First-principles data

According to DFT-HSE06, N on Ge's site with added H near the interface of pseudomorphic Si0.5Ge0.5 on Si(001) (3.1 Å into the Si0.5Ge0.5 from interface 1) (remark: one site in one model; not checked against measurements) has an energy to release H into an interstitial site 8.1 Å into Si0.5Ge0.5, Fermi level at the Si0.5Ge0.5 conduction-band minimum of 1.26 eV.